{"formula": "ordered In0.5Ga0.5As", "sg": "#156", "case": "in the unit cell of InGaSb2", "xc": "PBEsol", "elastic modulus C44 [GPa]": 21.43}
{"formula": "InGaAlAs3", "sg": "#156", "xc": "PBEsol", "elastic modulus C44 [GPa]": 29.94, "ν_H": 0.274, "H_V (empirical estimate) [GPa]": 5.178, "longitudinal sound velocity v_l (polycrystalline) [km s⁻¹]": 4.732, "isotropic aggregate V_S [km s⁻¹]": 2.641, "Debye temperature Θ_D from the average sound velocity [K]": 301.2}
{"formula": "CoAgCu2", "sg": "#166", "xc": "EAM (force field)", "elastic modulus C44 [GPa]": 28.69, "ν_H": 0.374, "longitudinal sound velocity v_l (polycrystalline) [km s⁻¹]": 4.306, "isotropic aggregate V_S [km s⁻¹]": 1.929, "Debye temperature Θ_D from the average sound velocity [K]": 272.9}
{"formula": "RuCoNiSi6", "sg": "I4mm", "xc": "SevenNet-0 (machine-learned potential)", "elastic modulus C44 [GPa]": 22.49, "ν_H": 0.457, "longitudinal sound velocity v_l (polycrystalline) [km s⁻¹]": 5.790, "isotropic aggregate V_S [km s⁻¹]": 1.629, "Debye temperature Θ_D from the average sound velocity [K]": 230.4}
{"formula": "Al3Fe", "sg": "Pm-3m", "xc": "PBE+SOC", "remark": "doubtful", "elastic modulus C44 [GPa]": 87.96, "ν_H": 0.274, "longitudinal sound velocity v_l (polycrystalline) [km s⁻¹]": 7.296, "isotropic aggregate V_S [km s⁻¹]": 4.069, "Debye temperature Θ_D from the average sound velocity [K]": 564.1}
{"formula": "AgAu4Pd", "sg": "#187", "xc": "PET-OMat-S (machine-learned potential)", "elastic modulus C44 [GPa]": 4.92}
{"formula": "rock-salt LuS", "sg": "Fm-3m", "xc": "PBE", "elastic modulus C44 [GPa]": 19.64}
{"formula": "In2GaP2As", "sg": "#156", "xc": "PBEsol", "elastic modulus C44 [GPa]": 29.31, "ν_H": 0.283, "H_V (empirical estimate) [GPa]": 5.037, "longitudinal sound velocity v_l (polycrystalline) [km s⁻¹]": 4.732, "isotropic aggregate V_S [km s⁻¹]": 2.602, "Debye temperature Θ_D from the average sound velocity [K]": 297.3}
{"formula": "ordered Sr0.5Ca0.5HfO3", "sg": "#123", "xc": "MACE-MPA-0 (machine-learned potential)", "elastic modulus C44 [GPa]": 66.03, "ν_H": 0.274, "longitudinal sound velocity v_l (polycrystalline) [km s⁻¹]": 6.444, "isotropic aggregate V_S [km s⁻¹]": 3.596, "Debye temperature Θ_D from the average sound velocity [K]": 494.5}
{"formula": "WNbAl10", "sg": "#149", "xc": "PET-OMat-S (machine-learned potential)", "elastic modulus C44 [GPa]": 106.2}
{"formula": "Ca2In3As3", "sg": "#99", "xc": "SevenNet-l3i5 (machine-learned potential)", "elastic modulus C44 [GPa]": 2.96}
{"formula": "Li6CoSn2", "sg": "#189", "xc": "PET-OMat-S (machine-learned potential)", "elastic modulus C44 [GPa]": 11.35, "ν_H": 0.265, "longitudinal sound velocity v_l (polycrystalline) [km s⁻¹]": 3.987, "isotropic aggregate V_S [km s⁻¹]": 2.253, "Debye temperature Θ_D from the average sound velocity [K]": 285.3}
{"formula": "CrVCN", "sg": "#123", "xc": "MACE-MPA-0 (machine-learned potential)", "elastic modulus C44 [GPa]": 109.7, "ν_H": 0.283, "longitudinal sound velocity v_l (polycrystalline) [km s⁻¹]": 8.645, "isotropic aggregate V_S [km s⁻¹]": 4.758, "Debye temperature Θ_D from the average sound velocity [K]": 775.2}
{"formula": "ordered Sn0.1Si0.4Ge0.5", "sg": "#160", "xc": "MACE-MPA-0 (machine-learned potential)", "elastic modulus C44 [GPa]": 32.25}
{"formula": "Ge2SSe", "sg": "R-3m", "xc": "PBEsol", "elastic modulus C44 [GPa]": 72.75, "ν_H": 0.204, "longitudinal sound velocity v_l (polycrystalline) [km s⁻¹]": 5.097, "isotropic aggregate V_S [km s⁻¹]": 3.109, "Debye temperature Θ_D from the average sound velocity [K]": 375.1}
{"formula": "Co2P", "sg": "Fm-3m", "xc": "LDA", "elastic modulus C44 [GPa]": 93.31, "ν_H": 0.305, "longitudinal sound velocity v_l (polycrystalline) [km s⁻¹]": 7.467, "isotropic aggregate V_S [km s⁻¹]": 3.954, "Debye temperature Θ_D from the average sound velocity [K]": 595.1}